Simulation summary

r²SCAN+rVV10 predicts that one H2 molecule on free-standing graphene with a trivacancy (at the bottom of the physisorption potential well) (remark: the molecule can also react with the sheet) has a distance of its centre of mass from the sheet's mid-plane of 2.75 Å, a lateral distance of its centre of mass from the defect's centre of 0.12 Å, an acute angle between the molecule's axis and the sheet's normal of 4 degrees, a Bader charge of the molecule of 0.00 e, a shortest distance from the molecule's H to the sheet's C of 2.82 Å and a H-H bond length in the molecule of 0.744 Å.